DFT results

According to r²SCAN+rVV10, MoO3(SeO2)(NO2) in I4cm has a D_calc of 3.40 g/cc, a decomposition energy ΔE_d (compound minus competing phases) of 210 meV atom⁻¹, a cohesive energy of 4.27 eV per atom and a density of states at the Fermi energy of 0.27 per eV per atom.

At the r2SCAN level, TaMnSi2 in P21/m (no spin) shows a D_calc of 8.52 g/cc, a cohesive energy of 5.27 eV per atom and a density of states at the Fermi energy of 0.311 per eV per atom.

At the r2SCAN level, LaGe in P21/c (no spin) shows a D_calc of 6.37 g/cc, a cohesive energy of 4.78 eV per atom and a density of states at the Fermi energy of 0.559 per eV per atom.

At the r²SCAN+rVV10 level, Zn11Sn3Ge4Sb2Te10 in I-4m2 shows a D_calc of 5.65 g/cc, a decomposition energy ΔE_d (compound minus competing phases) of 16 meV atom⁻¹ and a cohesive energy of 2.86 eV per atom.

At the r²SCAN+rVV10 level, SrAgBi in Pnma shows a D_calc of 7.81 g/cc, a decomposition energy ΔE_d (compound minus competing phases) of 6 meV atom⁻¹, a cohesive energy of 3.26 eV per atom and a density of states at the Fermi energy of 0.01 per eV per atom.

According to r2SCAN, MnCoIrSi in P4/nmm has a D_calc of 11.38 g/cc, a decomposition energy ΔE_d (compound minus competing phases) of -12 meV atom⁻¹, a cohesive energy of 5.50 eV per atom and a density of states at the Fermi energy of 0.17 per eV per atom.

According to r²SCAN+rVV10, Ag3Ga2P3 in Pm has a D_calc of 6.13 g/cc, a decomposition energy ΔE_d (compound minus competing phases) of 62 meV atom⁻¹, a cohesive energy of 3.48 eV per atom and a density of states at the Fermi energy of 0.14 per eV per atom.

At the r²SCAN+rVV10 level, La2SiN2S2 in P-1 shows a D_calc of 4.64 g/cc, a decomposition energy ΔE_d (compound minus competing phases) of 184 meV atom⁻¹ and a cohesive energy of 6.02 eV per atom.

According to r2SCAN, BaZn2S3 in Pmmm has a D_calc of 4.50 g/cc, a decomposition energy ΔE_d (compound minus competing phases) of 223 meV atom⁻¹ and a cohesive energy of 3.56 eV per atom.

At the r2SCAN level, In7Si2 in P-3m1 shows a D_calc of 6.16 g/cc, a cohesive energy of 2.90 eV per atom and a density of states at the Fermi energy of 0.31 per eV per atom.

According to r2SCAN, Ag2BiSnO6 in C2 has a D_calc of 7.06 g/cc, a decomposition energy ΔE_d (compound minus competing phases) of 184 meV atom⁻¹ and a cohesive energy of 3.61 eV per atom.

According to r²SCAN+U, Mn2Fe2OsF15 in P21/c has a D_calc of 4.24 g/cc and a decomposition energy ΔE_d (compound minus competing phases) of 18 meV atom⁻¹.

Measurements on BaFeSi4O10 (P4/ncc) find a density of 3.4 g/cm³ (gillespite). According to r²SCAN+U, gillespite I (BaFeSi4O10) has a D_calc of 3.35 g/cc and a decomposition energy ΔE_d (compound minus competing phases) of -1 meV atom⁻¹.

In experiments on Li3PO4 (Pmn21), the density is 2.479 g/cm³ (lithiophosphate, X-ray density from cell). According to r2SCAN, β-Li3PO4 in Pmn21 has a D_calc of 2.51 g/cc, a decomposition energy ΔE_d (compound minus competing phases) of -151 meV atom⁻¹ and a cohesive energy of 5.02 eV per atom.

At the r2SCAN level, Cu4MoO5 in P4mm (no spin) shows a D_calc of 4.57 g/cc, a cohesive energy of 4.54 eV per atom and a density of states at the Fermi energy of 0.133 per eV per atom.

At the r²SCAN+rVV10 level, Bi2Sb2PoTe2 in R-3m shows a D_calc of 7.88 g/cc, a decomposition energy ΔE_d (compound minus competing phases) of 22 meV atom⁻¹, a cohesive energy of 2.71 eV per atom and a density of states at the Fermi energy of 0.03 per eV per atom.